First-principles data

Formula & Space group & Functional & Strongest IR peak position [cm⁻¹] & Integrated intensity of the strongest infrared absorption band [km/mol] & Total infrared intensity [km/mol] & ω_LO,max [cm⁻¹] \\
\hline
NbSb3(PO4)6 & R3 & DFT (r2SCAN) & 995 & 6960 & 39491 & 1243 \\